KRhF6 in R-3 / PBEsol / lowest q = 0 optical phonon frequency ν<sub>opt</sub> (minus sign if imaginary) 42.19 cm-1
AlBNAs in Pmm2 / HSE06 / lowest q = 0 optical phonon frequency ν<sub>opt</sub> (minus sign if imaginary) 190.9 cm-1